DFT results

Q: What does r2SCAN with HSE06 band edges give for a missing tellurium atom in B1 Bi3 O9 Te1 in No. 173 (in the growth limit that most favours this defect)?
A: The formation energy with Fermi level at valence band top (charge +4) is 3.38 eV, the formation energy with Fermi level at valence band top (charge +3) is 4.24 eV, the formation energy with Fermi level at valence band top (charge +1) is 6.12 eV, the formation energy with Fermi level at valence band top (charge -1) is 7.81 eV, the formation energy with Fermi level at valence band top (charge -2) is 9.37 eV and the formation energy with Fermi level at valence band top (charge -3) is 11.21 eV.

Task: estimate the r2SCAN with HSE06 band edges result for nitrogen substituting for oxygen in ordered Ba0.5Ca0.5CO3 in No. 150 (6g position, fractional coordinates 0.19, 0.51, 0.64, growth environment where the defect forms most readily) (remark: further charges may be stable).
Answer: formation energy with Fermi level at valence band top (charge 0) 2.69 eV and formation energy with Fermi level at valence band top (charge -1) 5.36 eV

Task: estimate the r2SCAN+rVV10 with HSE06 band edges result for a barium-on-calcium antisite defect in Ba1 Ca1 P2 Zn1 in No. 36 (in the growth limit that most favours this defect).
Answer: formation energy with Fermi level at valence band top (charge 0) 0.91 eV

Task: estimate the r2SCAN with HSE06 band edges result for chlorine substituting for oxygen in Ca2 O4 Zr1 in No. 55 (4g position, fractional coordinates 0.23, 0.04, 0, growth environment where the defect forms most readily) (remark: further charges may be stable).
Answer: formation energy with Fermi level at valence band top (charge +1) -2.57 eV and formation energy with Fermi level at valence band top (charge 0) 2.17 eV

Q: What does r2SCAN with HSE06 band edges give for antimony substituting for zirconium in m-ZrO2 (in the growth limit that most favours this defect)?
A: The formation energy with Fermi level at valence band top (charge +1) is -2.15 eV, the formation energy with Fermi level at valence band top (charge 0) is 1.26 eV and the formation energy with Fermi level at valence band top (charge -1) is 4.18 eV.

Q: What does r2SCAN with HSE06 band edges give for thulium substituting for zinc in chalcopyrite ZnGeAs2 in No. 122 (in the growth limit that most favours this defect) (remark: further charges may be stable)?
A: The formation energy with Fermi level at valence band top (charge +1) is 1.80 eV, the formation energy with Fermi level at valence band top (charge 0) is 2.83 eV and the formation energy with Fermi level at valence band top (charge -1) is 4.32 eV.

Task: estimate the r2SCAN with HSE06 band edges result for chlorine substituting for oxygen in ordered inverse spinel Zn2TiO4 (defect on 8d at 0.02, 0.26, 0.25, under the growth conditions where it forms most easily) (remark: further charges may be stable).
Answer: formation energy with Fermi level at valence band top (charge +1) -1.76 eV and formation energy with Fermi level at valence band top (charge 0) 1.77 eV

Q: What does r2SCAN with HSE06 band edges give for praseodymium substituting for potassium in H3 K1 O8 Se2 in No. 14 (assuming phase equilibrium with the bulk decomposition products) (remark: further charges may be stable)?
A: The formation energy with Fermi level at valence band top (charge +2) is -3.16 eV, the formation energy with Fermi level at valence band top (charge +1) is 0.08 eV and the formation energy with Fermi level at valence band top (charge 0) is 2.27 eV.

Q: What does r2SCAN+rVV10 with HSE06 band edges give for antimony substituting for germanium in As3 Ge1 In1 Zn1 in No. 8 (in the growth limit that most favours this defect)?
A: The formation energy with Fermi level at valence band top (charge +1) is 0.27 eV and the formation energy with Fermi level at valence band top (charge 0) is 0.57 eV.

Task: estimate the r2SCAN with HSE06 band edges result for interstitial oxygen in B5 I1 O9 Ra2 in No. 34 (in the growth limit that most favours this defect) (remark: further charges may be stable).
Answer: formation energy with Fermi level at valence band top (charge 0) 2.35 eV, formation energy with Fermi level at valence band top (charge -1) 5.41 eV and formation energy with Fermi level at valence band top (charge -2) 7.45 eV

Q: What does r2SCAN with HSE06 band edges give for hydrogen in an interstitial position in F1 O2 Sb1 in No. 9 (assuming phase equilibrium with the bulk decomposition products) (remark: further charges may be stable)?
A: The formation energy with Fermi level at valence band top (charge +1) is -1.88 eV.

Q: What does r2SCAN+rVV10 with HSE06 band edges give for oxygen substituting for chlorine in orthorhombic CsAgCl2 (4c site (0, 0.72, 0.25), most favorable growth conditions for this defect) (remark: further charges may be stable)?
A: The formation energy with Fermi level at valence band top (charge 0) is 1.41 eV and the formation energy with Fermi level at valence band top (charge -1) is 3.06 eV.

Task: estimate the r2SCAN with HSE06 band edges result for nickel substituting for mercury in Be1 Hg1 S2 in No. 122 (in the growth limit that most favours this defect) (remark: further charges may be stable).
Answer: formation energy with Fermi level at valence band top (charge +2) 0.77 eV, formation energy with Fermi level at valence band top (charge +1) 0.19 eV, formation energy with Fermi level at valence band top (charge 0) 0.44 eV, formation energy with Fermi level at valence band top (charge -1) 2.36 eV and formation energy with Fermi level at valence band top (charge -2) 5.56 eV

Q: What does r2SCAN with HSE06 band edges give for O vacancy in Ca4LaO(BO3)3 in Cm (site 2a at 0.17 0 0.08, in the growth that favours it most)?
A: The formation energy with Fermi level at valence band top (charge +2) is -4.85 eV, the formation energy with Fermi level at valence band top (charge +1) is -1.96 eV, the formation energy with Fermi level at valence band top (charge 0) is 2.62 eV, the formation energy with Fermi level at valence band top (charge -1) is 8.00 eV, the formation energy with Fermi level at valence band top (charge -2) is 13.84 eV and the formation energy with Fermi level at valence band top (charge -3) is 20.11 eV.

Q: What does r2SCAN with HSE06 band edges give for a missing magnesium atom in Ga1 Mg2 N4 P1 in No. 31 (in the growth limit that most favours this defect)?
A: The formation energy with Fermi level at valence band top (charge +4) is 4.30 eV, the formation energy with Fermi level at valence band top (charge +3) is 4.66 eV, the formation energy with Fermi level at valence band top (charge +2) is 5.01 eV, the formation energy with Fermi level at valence band top (charge -1) is 6.01 eV and the formation energy with Fermi level at valence band top (charge -2) is 7.92 eV.

Q: What does r2SCAN+rVV10 with HSE06 band edges give for Zn vacancy in ZnBeTe2 in Pmn21 (in the growth that favours it most) (remark: further charges may be stable)?
A: The formation energy with Fermi level at valence band top (charge -1) is 2.01 eV and the formation energy with Fermi level at valence band top (charge -2) is 2.60 eV.